Simulation summary

surface AlH(CH$_3$)$_2$ splitting into AlH(CH$_3$) and CH$_3$, all adsorbed, on Al/Ir-terminated IrAl(110) precovered with 7.8 CH$_3$ per nm², surface cell area 1.02 nm²
functional: rev-vdW-DF2
remark: the saddle has no imaginary mode on a rigid slab; the surface itself rearranges; the layer rearranges into a higher form than its reference, and a lower one may exist
d$_{TS}$(Al-C), breaking bond: 2.81 angstrom
transition-state net Bader charge of the adsorbate: 0.48 e
ΔE$_{ZPE}$‡ for the forward reaction: 0.05 eV